First-principles data

1. hexagonal La2O3 (space group P-3m1), F on O's site next to Hf on La's site, charge -1, spin 1/2, on the O site with 6 La at a mean 2.73 Å, about C1 symmetry, nucleus: La with 6 O at 2.35 to 2.91 Å and 1 F at 2.76 Å, with the most spin: DD-PBE0 on HSE06 geometries (remark: the cell is far too small for this state; the isotropic part lacks core polarization) isotropic ¹³⁹La hyperfine coupling a 37.6 MHz, axial ¹³⁹La hyperfine coupling b (A∥ = a + 2b) 8.99 MHz